Computed values

Compound, System, Method, Remark, Result
α-cristobalite SiO2(101) surface with a single-silanol density of 4.9 nm⁻², "reaction O-H* + MoOCl4 → O-MoOCl3* + HCl, 1.63 nm² supercell, gas pressure 10 Pa", transition-state theory on HSE06-D3(BJ)//r2SCAN+rVV10, r2SCAN+rVV10 missed its lab check on sticking probabilities; a lower path may exist, "log10 of the site-normalized net reaction rate in s⁻¹ at 150 °C, with competing channels neglected 2.4; log10 of the site-normalized net reaction rate in s⁻¹ at 250 °C, with competing channels neglected 1.8; log10 of the site-normalized net reaction rate in s⁻¹ at 350 °C, with competing channels neglected 1.4; log10 of the site-normalized net reaction rate in s⁻¹ at 450 °C, with competing channels neglected 1.2"
amorphous Al2O3 surface with an OH density of 7.2 nm⁻², "reaction O-H* + Mo(MeCp)(CO)2(NO) → O-Mo(CO)2(NO)* + MeCpH (Mo(MeCp)(CO)2(NO) = dicarbonyl(methylcyclopentadienyl)(nitrosyl)molybdenum) at a full inhibitor layer of aniline (bound by aniline + OH* → C6H6N* + H2O; 4.5 per nm²), less one molecule per cell,, 1.11 nm² supercell, gas pressure 10 Pa", transition-state theory on optB88-vdW//r2SCAN+rVV10, "not checked against measurements; from a constrained structure, not a true saddle; one patch of a glass that a learned potential made; the final products' energy is unknown; the slab has a lower form; with estimated vibrations", "log10 of the site-normalized net reaction rate in s⁻¹ at 150 °C, with competing channels neglected -51.3; log10 of the site-normalized net reaction rate in s⁻¹ at 250 °C, with competing channels neglected -42.0; log10 of the site-normalized net reaction rate in s⁻¹ at 350 °C, with competing channels neglected -35.6"
amorphous Si3N4 with 4.3 NH2 and 4.3 NH per 100 Å² of surface, "reaction [C6H5S]* + HfCp(NMe2)3 → NMe2* + [C6H5S]Hf(C5H5)(NMe2)2 (HfCp(NMe2)3 = (cyclopentadienyl)tris(dimethylamido)hafnium) at a full inhibitor layer of benzenethiol (bound by PhSH + NH2* → C6H5S* + NH3; 3.4 per nm²), less one molecule per cell,, 1.16 nm² supercell, gas pressure 10 Pa", transition-state theory on optB88-vdW//r2SCAN+rVV10, "not checked against measurements; from a constrained structure, not a true saddle; its edge-sharing tetrahedra may be unusually reactive; one patch of a glass that a learned potential made; the final products' energy is unknown; the slab has a lower form; with estimated vibrations", "log10 of the site-normalized net reaction rate in s⁻¹ at 150 °C, with competing channels neglected -42.7; log10 of the site-normalized net reaction rate in s⁻¹ at 250 °C, with competing channels neglected -35.5; log10 of the site-normalized net reaction rate in s⁻¹ at 350 °C, with competing channels neglected -30.7"
bare Ru(0001) slab, "reaction SiH(NMe2)3 → Si(NMe2)3* + H* (SiH(NMe2)3 = tris(dimethylamino)silane), 1.01 nm² supercell, gas pressure 10 Pa", transition-state theory on r2SCAN+rVV10, this method missed its lab check on sticking probabilities; an upper limit; no saddle was found, "log10 of the site-normalized net reaction rate in s⁻¹ at 150 °C, with competing channels neglected 4.3; log10 of the site-normalized net reaction rate in s⁻¹ at 250 °C, with competing channels neglected 4.3; log10 of the site-normalized net reaction rate in s⁻¹ at 350 °C, with competing channels neglected 4.2; log10 of the site-normalized net reaction rate in s⁻¹ at 450 °C, with competing channels neglected 4.2"